## NbTaCSi in R3m, rhombohedral
DFT-PBEsol results
volume: 14 Å³/atom

## NiO<sub>2</sub>, 2D sheet, biaxial in-plane strain ε = +3%
DFT-PBEsol results
lowest optical phonon at the zone centre (negative if imaginary): 480.8 cm⁻¹

## IrAgCdSn in P2<sub>1</sub>, monoclinic, (100) in-plane biaxial strain of -0.8%
DFT-PBE results
lattice constant a: 5.245 Å
lattice constant b: 5.335 Å
lattice constant c: 5.498 Å
density: 11.56 g/cm³
mean distance to the nearest neighbour: 2.713 Å
shortest distance from Ag to its first shell of neighbours: 2.697 Å

## InScO<sub>3</sub> in P3m1, trigonal, cell parameters taken from LuScO<sub>3</sub>
DFT-r2SCAN results
hole mass (harmonic mean over directions): 1.231 m_e

## Pb<sub>7</sub>SeTe<sub>6</sub> in C2/m, monoclinic
DFT-PBEsol results
shortest distance from Pb to its first shell of neighbours: 3.093 Å
longest distance from Pb to its first shell of neighbours: 3.242 Å

## CoNi<sub>3</sub>GeSi<sub>3</sub> in Pm, monoclinic
DFT-PBEsol results
shortest distance from Ge to its first shell of neighbours: 2.312 Å
longest distance from Ge to its first shell of neighbours: 2.660 Å

## TaSe<sub>2</sub>, 2D sheet, cell parameters taken from MoSe<sub>2</sub>
DFT-PBE results
density of states within about 0.2 eV of the Fermi level: 0.894 states/eV per atom

## ReSb<sub>4</sub> in P-1, triclinic, (100) in-plane biaxial strain of +1%
PET-OMat-S (machine-learned potential) results
energy relative to the unstrained cell: 2.283 meV/atom
mean in-plane stress, positive in tension: 1.349 GPa

## Cd<sub>2</sub>Ga<sub>3</sub>Al<sub>3</sub> in P-4m2, tetragonal
PET-MAD-S 1.6 (machine-learned potential) results
formation energy: 0.1 eV/atom

## CoNiSi in Amm2, orthorhombic
DFT-r2SCAN results
density of states within about 0.2 eV of the Fermi level: 0.603 states/eV per atom
spin polarisation near the Fermi level: -58.52 %
largest spin moment on one atom: 1.370 μB

## SiO<sub>2</sub> in P6<sub>2</sub>22, hexagonal, (11-20) in-plane biaxial strain of -2%
PBE+D3(BJ) results
computed band gap: 5.7 eV
measured: unstrained SiO2 (quartz, P3121): band gap = 9.0 eV (approximate)

## Sr2TiNbO6 in P4/mmm, -1.6% uniaxial strain along [001]
DFT-PBEsol results
lattice constant a: 3.972 Å
lattice constant c: 7.792 Å
density: 5.564 g/cm³
mean distance to the nearest neighbour: 2.109 Å
shortest distance from O to its first shell of neighbours: 1.929 Å
longest distance from O to its first shell of neighbours: 1.986 Å

## CrFeCl<sub>4</sub> in Cm, monoclinic, (001) in-plane biaxial strain of -1.2%
DFT (LDA) results
density of states within about 0.2 eV of the Fermi level: 0.678 states/eV per atom
spin polarisation near the Fermi level: -15.72 %
largest spin moment on one atom: 3.664 μB
energy relative to the unstrained cell: 1.777 meV/atom
mean in-plane stress, positive in tension: -1.232 GPa

## Ga<sub>3</sub>AlN<sub>4</sub> in Amm2, orthorhombic, under uniaxial strain of +2% in the [010] direction, other dimensions fixed
DFT-PBEsol results
hole mass (harmonic mean over directions): 0.436 m_e
energy relative to the unstrained cell: 4.866 meV/atom
uniaxial stress, positive in tension: 7.059 GPa

## Mg<sub>3</sub>Cd in Pm-3m, cubic, +0.8% [001] uniaxial strain
SCAN results
density of states within about 0.2 eV of the Fermi level: 0.387 states/eV per atom
mean Fermi velocity: 10.50 10⁵ m/s

## GdGa<sub>3</sub>O<sub>6</sub> in Cm, monoclinic
DFT-PBE results
shortest distance from O to its first shell of neighbours: 1.834 Å
longest distance from O to its first shell of neighbours: 2.317 Å

## w-BN in P63mc
PET-OMAD-S (machine-learned potential) results
remark: doubtful: it includes the strain energy of another functional's geometry
energy relative to the P63/mmc structure: -16.57 meV/atom

## BaPbTeSe in R3m, rhombohedral
PET-OMAD-S (machine-learned potential) results
volume: 35 Å³/atom

## WMo<sub>3</sub> in P2/m, monoclinic, (001) in-plane biaxial strain of -3%
DFT-PBEsol results
lattice constant a: 2.639 Å
lattice constant b: 4.305 Å
lattice constant c: 5.344 Å
density: 13.06 g/cm³
mean distance to the nearest neighbour: 2.639 Å
shortest distance from W to its first shell of neighbours: 2.639 Å

## La<sub>5</sub>AlO<sub>9</sub> in R3, rhombohedral
DFT-PBE results
volume: 16 Å³/atom

## Ta<sub>3</sub>SbO<sub>10</sub> in Pm, monoclinic
DFT-PBE results
volume: 14 Å³/atom

## rock-salt InN, cell parameters taken from ScN
MACE-MPA-0 (machine-learned potential) results
bulk modulus: 321 GPa
measured: InN (rock-salt, Fm-3m): bulk modulus = 163 GPa (high-pressure phase, zero-pressure value, energy-dispersive XRD)

## rhombohedral BaTiO<sub>3</sub> in R3m, rhombohedral, under uniaxial strain of +1.6% in the [0001] direction, other dimensions fixed
DFT-PBEsol results
mean distance to the nearest neighbour: 2.056 Å
shortest distance from O to its first shell of neighbours: 1.873 Å
longest distance from O to its first shell of neighbours: 1.873 Å

## SnI<sub>4</sub> in P-43m, cubic
DFT (LDA) results
bulk modulus: 10 GPa
measured: SnI4 (Pa-3): bulk modulus = 7.9 GPa (298 K, isothermal)

## Nb<sub>3</sub>Au in Pm-3n, cubic, under uniaxial strain of +4.5% in the [110] direction, other dimensions fixed
DFT-PBEsol results
density of states within about 0.2 eV of the Fermi level: 1.459 states/eV per atom
energy relative to the unstrained cell: 27.07 meV/atom
uniaxial stress, positive in tension: 11.33 GPa

## BaSrHfSnO<sub>6</sub> in Pmmm, orthorhombic, -0.8% [010] uniaxial strain
DFT-PBE results
mean electron effective mass: 0.34 m_e

## In<sub>2</sub>PAs in P3m1, trigonal
DFT-PBEsol results
volume: 27 Å³/atom

## ReNi<sub>4</sub> in I4/m, tetragonal
DFT-PBEsol results
volume: 11 Å³/atom

## CsAg<sub>3</sub>O<sub>2</sub> in P-3m1, trigonal
revPBE results
mean electron effective mass: 1.16 m_e

## BaSrNi<sub>6</sub> in P3m1, trigonal
DFT-PBE results
lattice constant a: 6.676 Å
lattice constant c: 11.06 Å

## GeSi<sub>5</sub> in I-4m2, tetragonal
WC results
volume: 20 Å³/atom

## Au4AgIn2Sn in Pmm2, -2.25% uniaxial strain along [100]
rSCAN results
density of states within about 0.2 eV of the Fermi level: 0.315 states/eV per atom